With HSE06, we obtain for Sc5YS6(010) (#12) (slab thickness = 5.5 Å) a density of states within about 0.2 eV of the Fermi energy of 0.332 states/eV per atom.

With PBEsol, we obtain for Cu3LaGe2(10-10) (#194) (slab thickness = 10.6 Å) a density of states within about 0.2 eV of the Fermi energy of 0.533 states/eV per atom.

Calculations on CuAu3 (#47) with LDA yield a density of states within about 0.2 eV of the Fermi energy of 0.284 states/eV per atom and an average Fermi velocity of 10.42 10⁵ m/s.

Calculations on Zn4Pd4Ba3(100) (#217) (slab thickness = 7.9 Å) with LDA yield a density of states within about 0.2 eV of the Fermi energy of 0.494 states/eV per atom.

Calculations on SrCa3Zn2 (P4mm) with HSE06 yield a density of states within about 0.2 eV of the Fermi energy of 0.685 states/eV per atom.

Calculations on Ir2HfSc (#123) with HISS yield a density of states within about 0.2 eV of the Fermi energy of 0.210 states/eV per atom and an average Fermi velocity of 9.252 10⁵ m/s.

Calculations on Pt2YSi(100) (#62) (slab thickness = 7.3 Å) with v2-sregTM yield a density of states within about 0.2 eV of the Fermi energy of 0.709 states/eV per atom.

With r2SCAN+D3(BJ), we obtain for the (10-10) surface of Hf2AlC MAX phase (P63/mmc) (5.6 Å film) a density of states within about 0.2 eV of the Fermi energy of 0.725 states/eV per atom.

Calculations on Sn2AuPdLa (#129) with HSE12 yield a density of states within about 0.2 eV of the Fermi energy of 0.305 states/eV per atom.

Calculations on a nanosheet of V2CAs2 (#166) (2-layer) with HSE12s yield a density of states within about 0.2 eV of the Fermi energy of 0.387 states/eV per atom.

With vdW-DF-C09, we obtain for PtMg2Sr(001) (#63) (slab thickness = 8.1 Å) a density of states within about 0.2 eV of the Fermi energy of 0.550 states/eV per atom.

Calculations on the (110) surface of MgZr2Rh (P4mm) (4.6 Å film) with r2SCAN (remark: doubtful) yield a density of states within about 0.2 eV of the Fermi energy of 0.843 states/eV per atom.